DFT results

Calculations on amorphous Sb26Ge20Se54 with r2SCAN+rVV10 (remark: a learned potential made the glass) yield a mass density (ρ) of 4.99 g/cm3.